Computed values

* Al(C2H5)3 on Al/Co-terminated CoAl(110) with 2.2 preadsorbed PF3 per nm², slab area 0.91 × 10⁻¹⁴ cm² per cell: rev-vdW-DF2 (remark: an adsorbed state may be short-lived; it may split as it lands) net Bader charge on the adsorbate 0.23 e, work function change on adsorption -0.45 eV, highest harmonic wavenumber of the adsorbate 3051 cm-1